Calculated properties

[r²SCAN] BiPSc₂ (R3m), neutral P-on-Bi antisite defect (PBi), 28-atom supercell: density of states within about 0.4 eV of the Fermi level = 0.596 states/eV per atom
[HSE06] ordered In₀.₆₂₅Ga₀.₃₇₅Sb (P1), neutral Ga-on-In antisite defect (GaIn) (site 4 of 5), 32-atom supercell: theoretical gap between filled and empty levels = 0.170 eV
[MACE-MPA-0 (machine-learned potential)] Co₈RhS₈ (I4/mmm), Zn substitutional on Co (ZnCo), 1 out of 16: substitution energy = 0.80 eV
[HSE06] Co₂N (P3̄1m) (remark: doubtful: it includes the strain energy of another functional's geometry): formation energy = 0.59 eV/atom
[vdW-DF-C09] IrLaP₂Ru (100) surface (P4/nmm), 6.3 Å thin film (remark: doubtful: it includes the strain energy of another functional's geometry): surface energy = 1.96 J/m2
[mBEEF] Mg₂MnPd₃ (P3̄m1), neutral Pd-on-Mn antisite defect (PdMn), 36-atom supercell (remark: not the ground state): density of states within about 0.4 eV of the Fermi level = 0.384 states/eV per atom, spin polarisation near the Fermi level = -12.48 %, net spin moment of the cell = 23.66 μB, largest spin moment on one atom = 4.233 μB
[HSEsol] Hg₂STe₂Zn (112̄0) surface (P3m1), 8.7 Å thin film: theoretical smallest direct gap = 1.635 eV
[N12-SX] Cr₂O₁₁Ta₂ (R3̄m), two-dimensional structure, 1-layer slab: theoretical band gap = 3.28 eV
[LDA] InMg₃ (P6₃/mmc), neutral Mg-on-In antisite defect (MgIn), 24-atom simulation cell, In-rich chemical potentials (remark: doubtful: it includes the strain energy of another functional's geometry): formation energy = 0.50 eV
[r²SCAN] MgMn₂O₈, Re substitutional on Mn (ReMn) in a sheet, 1 out of 6: lattice constant a = 5.552 Å, height between the outermost atoms = 6.761 Å, mean distance from the doped site to its 4 nearest neighbours = 1.725 Å, change in area per atom = 1.424 %
[evGW@r2SCAN] CuMgO₄V (Cmcm), Cl substitutional on O (Cl_O) (4-fold site), 1 out of 16: theoretical widest gap near the Fermi level = 3.152 eV, theoretical gap between filled and empty levels = 3.152 eV
[r²SCAN] NbFeIrAl (F-43m), neutral Ir vacancy, 32-atom cell: density of states within about 0.4 eV of the Fermi level = 0.467 states/eV per atom, spin polarisation near the Fermi level = 41.93 %, net spin moment of the cell = 5.011 μB, largest spin moment on one atom = 1.607 μB
[r²SCAN] ordered Mg₀.₇₅Zn₀.₂₅Pt (C2/m), Hg substitutional on Zn (HgZn), 1 out of 4: substitution energy = 1.27 eV
[HSE06] wurtzite BeO (P6₃mc), Ru substitutional on Be (RuBe), 25% Ru doping (remark: doubtful): theoretical widest gap near the Fermi level = 1.415 eV [observed: undoped BeO (P63mc): band gap = 10.4 eV]
[HSE06+D3(BJ)] Cl₂SSr₂ (C2/m): theoretical band gap = 4.85 eV
[HSE06] Cu₂La₂O₅ (Pbam), Na substitutional on La (NaLa), 1 out of 8: density of states within about 0.4 eV of the Fermi level = 0.141 states/eV per atom
[GGA-PBEsol] CrNbP (P6̄2m): elastic constant C13 = 212.2 GPa, elastic constant C33 = 301.5 GPa, elastic constant C44 = 160.2 GPa, largest spin moment on one atom = 0.131 μB, Poisson's ratio (Hill average) = 0.304, longitudinal speed of sound in a polycrystal = 7.345 km/s
[HSE06] dittmarite-type H₂KNiO₅P (100) surface, 5.5 Å thin film: magnetic moment = 0.20 μB/atom
[GGA-PBEsol] Ti2InN (P63/mmc), Pt substituting for Ti, 1 in 16: substitution energy = 2.70 eV
[r2SCAN+SOC] Ir₃MoTi₄ (100) surface (I4/mmm), 4.4 Å thin film (remark: doubtful: it includes the strain energy of another functional's geometry): surface energy = 2.32 J/m2
[r²SCAN] Ir2AgZn9 (P4/mmm), Al substituting for Zn (site 1 of 4), 1 in 36: density of states within about 0.4 eV of the Fermi level = 0.275 states/eV per atom
[r²SCAN] CoRu₃Sc₄ (I4/mmm): formation energy = -0.51 eV/atom
[MACE-MPA-0 (machine-learned potential)] Al₃Nb₂Pd (P6₃/mmc): elastic constant C44 = 72.72 GPa, Poisson's ratio (Hill average) = 0.280, longitudinal speed of sound in a polycrystal = 6.460 km/s, transverse speed of sound in a polycrystal = 3.572 km/s, elastic Debye temperature = 471.0 K
[GGA-PBEsol] ordered In₀.₁₂₅Ga₀.₆₂₅Al₀.₂₅N (P4̄m2), C substitutional on N (CN) (next to 1 Al and 3 Ga), 1 out of 16: substitution energy = 3.86 eV